{"formula": "BaLaO₃Sr", "sg": "C2/c, No. 15", "xc": "r²SCAN+rVV10", "remark": "doubtful: it includes the strain energy of another functional's geometry", "formation energy referenced to the Immm phases of Ba₂LaO₃ and Sr₂LaO₃ [meV/atom]": 7.333}